Au_Hf in monoclinic hafnium(IV) oxide (P21/c) (charge +2, spin 1/2, about C1 symmetry, nucleus: Hf with 7 O at 2.02 to 2.24 Å, 2.15 Å from the atom with the most spin) was studied in r2SCAN on HSE06 geometries (remark: the isotropic part lacks core polarization), where its isotropic ¹⁷⁷Hf hyperfine coupling a equals -17.6 MHz and its axial ¹⁷⁷Hf hyperfine coupling b (A∥ = a + 2b) equals -0.58 MHz.

*Al(CH3)Cl2 → *Al(CH3)Cl + *Cl over Cu(111) was studied in r2SCAN+rVV10//rev-vdW-DF2 (remark: the same calculation in rev-vdW-DF2 missed its lab check), where its activation barrier from the adsorbed reactant equals 0.25 eV and its energy of the transition state relative to the gas-phase reactant equals -1.35 eV.

Within ωB97M-V/C-PCM//B3LYP-D4, the silicon nitride wet-etch step in which H2O cleaves the Si-N bond of the model cluster Si(OH)3-NH2 in aqueous solution (2 further explicit waters, in pure water, associative path) (remark: this method missed its lab check) is found to have a Gibbs energy of the reactant complex relative to the separated reactants (25 °C) of 7.4 kJ/mol, a Gibbs energy of the first transition state relative to the separated reactants (Si-O forms and 2 H transfers, 25 °C) of 63.8 kJ/mol, a Gibbs energy of the intermediate relative to the separated reactants (adduct, 25 °C) of -6.3 kJ/mol, a Gibbs energy of the second transition state relative to the separated reactants (Si-N breaks, 25 °C) of 1.8 kJ/mol and a Gibbs energy of the product complex relative to the separated reactants (25 °C) of -40.8 kJ/mol.

the gas-phase dissociation MoO2Cl(OiPr)⁻ → MoOCl(OiPr) + O⁻ was studied in ωB97M-V//ωB97X-D3(BJ) (remark: not checked against measurements), where its dissociation energy at 0 K equals 6.61 eV.

Within r2SCAN+rVV10//rev-vdW-DF2, the reaction TiCpCl3* + H* → TiCl3* + CpH* on N/Ti-terminated TiN(100) (remark: this method puts whole depositions too far uphill) is found to have a reaction energy (each species adsorbed separately) of 0.20 eV.

Within HSE06 (partly with r2SCAN force constants) + T-matrix and Boltzmann transport, Ga on Zn's site in wurtzite ZnO (P63mc) (charge +1, no free-carrier scattering, 1e20 defects/cm³, averaged over directions) (remark: the same calculation in r2SCAN missed its lab check on dopants that give free carriers; the defect's scattering is probably a little low) is found to have a lattice thermal conductivity at 300 K (with only the defect's force-constant change) of 49.8 W/(m K).

a free-standing (101) film of 5 cation layers cut from tetragonal (P42/nmc) ZrO2 (indexed on a 3.6 × 3.6 × 5.2 Å cell, at +1.5% biaxial strain, bare) was studied in r2SCAN+rVV10 (remark: this method missed its lab check; it may have no barrier to the lower form; only metastable), where its change from the bulk in the spacing between cation layers 1 and 2 (counted from the surface, mean of both faces) equals -1.1 % and its change from the bulk in the spacing between cation layers 2 and 3 (counted from the surface, mean of both faces) equals -0.1 %.

the reaction Ru(dmpd)2(g) + 9 H2(g) → Ru(s) + 4 C2H4(g) + 6 CH4(g) (dmpd: 2,4-dimethylpentadienyl) was studied in RPBE//rev-vdW-DF2 (remark: this method missed its lab check, putting depositions too far uphill), where its electronic reaction energy equals -6.53 eV, its reaction free energy with each gas at 1 bar (200 °C) equals -6.61 eV, its reaction free energy with each gas at 1 bar (300 °C) equals -6.85 eV and its reaction free energy with each gas at 1 bar (400 °C) equals -7.05 eV.

SnO2 (P42/mnm) doped on the O site at an atomic ratio Br/(Br+O) of 2.08% (1.1×10²¹ cm⁻³) (periodic array of neutral dopants, at the undoped r2SCAN lattice, site symmetry m, no spin-orbit coupling) was studied in TASK on r2SCAN geometries (remark: the same calculation in HSE06 missed its lab check; another form is close in energy, and other methods may prefer it), where its rise of the absorption edge (undoped host with as many electrons in rigid bands) equals 1.405 eV, its optical effective mass (undoped host with as many electrons in rigid bands) equals 0.414 m_e and its unscreened plasma energy (undoped host with as many electrons in rigid bands) equals 1.96 eV.

Within r2SCAN, the Σ37 (750)[001] symmetric tilt grain boundary in fcc Al (remark: not checked against measurements) is found to have a work of separation of 1.75 J/m².

Within vdW-DF2, NMe3 adsorbed on bare W(110) (coverage 0.88 per nm², intact) (remark: the same calculation in r2SCAN+rVV10 missed its lab check) is found to have an adsorption energy (negative if bound) of -0.85 eV.

the second transition state in the aqueous oxidation of the Si-Si bond of Si(BH3⁻)(SiH3)(OH)-SiH3 (a cluster model of silicon with boron) by HO2⁻ (3 further explicit waters, etchant at 1 mol/L, multistep oxidation; at this point: Si-O forms, Si-Si breaks and O-O breaks) was studied in B3LYP-D4/C-PCM (remark: continuum solvation is poor at so high a charge), where its Si-Si distance (bond to the leaving group) equals 2.424 Å, its magnitude of the imaginary frequency equals 500 cm-1, its Si-O distance (forming bond) equals 2.744 Å and its angle between the forming bond and the bond to the leaving group equals 40 degrees.

Within HSE06-D3(BJ) on r2SCAN+rVV10 geometries, one O2 molecule on free-standing monolayer h-BN with a six-atom hole (one ring) whose 6 rim atoms each carry one H (dissociated and chemisorbed) (remark: bonds of the sheet break open; the molecule pulls one of the sheet's atoms from its place; one such state, which may not be the lowest) is found to have a computed gap between the filled and empty levels at Γ (in a periodic sheet of 72 atoms) of 5.56 eV.

Within LAK on r2SCAN geometries, an O atom (bonded to 1 In, 1 Ga and 1 Zn; 2.63 Å from the defect) at an O vacancy holding two H (charge +2; as one H on metal and a hydroxyl; the missing O was bonded to 2 In and 2 Zn; nearest metals In at 2.0 Å, In at 2.2 Å, Zn at 2.2 Å, Zn at 2.3 Å and Ga at 3.4 Å) in low-density a-InGaZnO4 model with ρ = 5.24 g·cm⁻³ (remark: such values missed their lab check; a learned potential made the glass; the sign means little, as η is near 1) is found to have a quadrupole coupling C_Q of ¹⁷O of -2.43 MHz.

gaseous Hf(NCO)4 (name: tetrakis(isocyanato)hafnium) was studied in ωB97X-D3(BJ), where its Hf-N distance (center to ligand) equals 2.025 Å, its smallest N-Hf-N angle equals 109 degrees and its largest N-Hf-N angle equals 110 degrees.

Rh_Si in rhodium monosilicide (P213) was studied in r2SCAN, where its relaxation volume (128-site supercell) equals 5.7 Å³ and its Bader charge of the antisite Rh atom equals -0.25 e.

Within r2SCAN, an O vacancy with added H near the interface of amorphous Al2O3 on amorphous InGaZn4O7 (6.4 Å into the amorphous InGaZn4O7 from interface 1) (remark: one site in one model; the glass itself may hold the carrier; the passivant doesn't stay bonded at the defect; includes a wider rearrangement of the stack; the same calculation in HSE06 missed its lab check) is found to have a transition level above valence band of amorphous InGaZn4O7 (+3/+1) of 1.11 eV.

Within r2SCAN+rVV10, a loss peak (mostly the bend of OH bonded to Si) in the infrared difference spectrum (after less before, reacting groups only, field normal to the surface, 20 cm-1 line width) of the step O-H* + Si(nPr)(OMe)3 → O-Si(nPr)(OMe)2* + MeOH on amorphous SiO2 with 4.1 OH/nm² (1.5 nm² cell) (remark: not checked against measurements; one small patch, and a learned potential made the glass; the product may have lower forms) is found to have an infrared intensity lost (per cell, as that of one line of the same height) of 5.7 km/mol.

Al_i in wurtzite gallium mononitride (charge +3, no free-carrier scattering, averaged over directions) was studied in r2SCAN + T-matrix and Boltzmann transport (remark: this method missed its lab check on dopants that give free carriers; the defect's scattering is probably a little low; rough, as it's largely extrapolated to long waves), where its lattice thermal conductivity at 300 K (1e21 defects/cm³) equals 27.0 W/(m K).

The reaction O-H* + Mo(PhEt)2 → O-Mo(PhEt)(PhEt·H)* (Mo(PhEt)2 = bis(ethylbenzene)molybdenum) at a full inhibitor layer of acetic acid (bound by AcOH + OH* → C2H3O2* + H2O; 5.4 per nm²) on amorphous Al2O3 with 7.2 OH/nm² (1.11 nm² cell) was studied in r2SCAN+rVV10 (remark: not checked against measurements; an unconfirmed saddle; one patch of a glass that a learned potential made; the reference layer relaxed to a lower form; the slab has a lower form), where its transition-state energy (relative to the separated reactants) equals 4.03 eV, its activation barrier (from the adsorbed state) equals 4.83 eV and its shift of the transition-state energy by the inhibitor (inhibited less uninhibited surface, each at its best site) equals 3.76 eV.

Within PBEsol ΔSCF on r2SCAN+rVV10 geometries, a surface Rh atom (bonded to 9 Rh, and to 2 C of the adsorbate; 0.2 Å above the adsorbate-free surface's top heavy atom; one of 2 alike) beside intact adsorbed pyrrole on bare Rh(111) (coverage 1.01 per nm²) (remark: its lab check passed, but had no case like this) is found to have a core-level Rh 3d5/2 binding energy (from the Fermi level, calibrated to one measured line) of 307.21 eV and a core-level Rh 3d5/2 binding-energy shift (relative to the substrate's own line) of -0.01 eV.

Within ωB97M(2)//PBE0-D3(BJ), the gas-phase reaction Ca(tfac)2 → Ca(tfac) + tfac (tfac: trifluoroacetylacetonato) (remark: not checked against measurements) is found to have a bond dissociation enthalpy at 298 K of 524.9 kJ/mol.

the reaction AlH(CH3)2I* + ScI2* → Al(CH3)2I* + ScHI2* on Al/Sc-terminated Al3Sc(111) was studied in r2SCAN+rVV10//rev-vdW-DF2 (remark: this method puts whole depositions too far uphill), where its reaction energy (each species adsorbed separately) equals -0.18 eV.

Within RPBE + a Boltzmann size-effect model, D022 Ni3V (I4/mmm) (averaged over orientations, single crystal with fully diffuse surfaces) (remark: not checked against measurements; its bulk resistivity comes from a calculation that missed its lab check) is found to have a square-wire resistivity at 295 K (5 nm wide) of 40.6 μΩ cm, a square-wire resistivity at 295 K (10 nm wide) of 27.9 μΩ cm, a square-wire resistivity at 295 K (20 nm wide) of 21.6 μΩ cm and a square-wire resistivity at 295 K (50 nm wide) of 17.9 μΩ cm.

Within r2SCAN, an O atom (bonded to 2 In and 2 Ga; 3.05 Å from the defect) at an O vacancy holding two H (charge +2; as one H on metal and a hydroxyl; the missing O was bonded to 3 In and 1 Zn; nearest metals In at 2.0 Å, Zn at 2.1 Å, In at 2.3 Å, In at 2.7 Å and Ga at 3.1 Å) in amorphous In-Ga-Zn-O (In:Ga:Zn = 4:2:3) (remark: such values missed their lab check; a learned potential made the glass) is found to have a quadrupole coupling C_Q of ¹⁷O of -2.00 MHz and a field-gradient asymmetry η of 0.65.

The reaction N-H* + Ru(cymene)(chd) → N-Ru(cymene)(chd·H)* (Ru(cymene)(chd) = (1,3-cyclohexadiene)(p-cymene)ruthenium) on AlN(0001), with NH2 on three in four of the top Al atoms and NH3 on the rest (1.00 nm² cell) was studied in r2SCAN+rVV10 (remark: not checked against measurements; includes a surface proton's move; the polar slab has an unscreened field), where its reaction energy (from the separated reactants to the adsorbed products, with the surface annealed) equals 0.39 eV.

Within r2SCAN, slip by 1/2[1-10] on (110) in NbC (Fm-3m) (remark: not checked against measurements) is found to have a unstable stacking fault energy (relaxed only along the normal) of 1477 mJ/m², a fraction of the slip at the energy's maximum (relaxed only along the normal) of 0.5 and a greatest restoring stress (relaxed only along the normal) of 22.46 GPa.

Within r2SCAN, the jump of one host Re atom into a neighboring Re vacancy in Re2Al (I4/mmm) (3.24 Å jump with fractional vector 0, 0, 0.34) (remark: not checked against measurements) is found to have an energy barrier of 6.08 eV.

Al2Mg (I41/amd) ((111) top surface, current in that plane and perpendicular to [1-10], single crystal with fully diffuse surfaces) was studied in r2SCAN + a Boltzmann size-effect model (remark: not checked against measurements; its bulk resistivity comes from a calculation that missed its lab check), where its thin-film resistivity at 295 K (5 nm thick) equals 15.7 μΩ cm, its thin-film resistivity at 295 K (10 nm thick) equals 11.1 μΩ cm and its thin-film resistivity at 295 K (20 nm thick) equals 8.65 μΩ cm.

Within LAK + Boltzmann transport with a constant mean free path, Rh2BaP2 (I4/mmm) (r2SCAN structure) (remark: the same calculation in r2SCAN missed its lab check; a component's sign depends on the scattering that is assumed) is found to have an ordinary weak-field Hall coefficient at 295 K (negative if electron-like) (field along a) of -1.72 ×10⁻¹⁰ m³/C, an ordinary weak-field Hall coefficient at 295 K (negative if electron-like) (field along c) of -0.982 ×10⁻¹⁰ m³/C and an ordinary weak-field Hall coefficient at 295 K (negative if electron-like) (averaged over directions) of -1.47 ×10⁻¹⁰ m³/C.

Li_Si in 4H-carborundum (4H polytype, quasi-cubic (k) Si site, charge -3, no free-carrier scattering, 1e20 defects/cm³) was studied in r2SCAN + T-matrix and Boltzmann transport (remark: this method missed its lab check on dopants that give free carriers), where its mean phonon-defect scattering rate from the mass change alone (2 THz) equals 0.039 ns⁻¹, its mean phonon-defect scattering rate from the mass change alone (3 THz) equals 0.19 ns⁻¹, its mean phonon-defect scattering rate from the mass change alone (4 THz) equals 0.58 ns⁻¹, its mean phonon-defect scattering rate from the mass change alone (6 THz) equals 2.7 ns⁻¹, its mean phonon-defect scattering rate from the mass change alone (8 THz) equals 10 ns⁻¹ and its mean phonon-defect scattering rate from the mass change alone (12 THz) equals 64 ns⁻¹.

Within PBE0-D3(BJ)//ωB97X-D3(BJ), the gas-phase dissociative ionization e⁻ + Nb(NtBu)(OH) → Nb(OH)⁺ + NtBu + 2 e⁻ (remark: not checked against measurements; a ground state's spin is unsure) is found to have a thermochemical threshold energy at 0 K of 11.75 eV.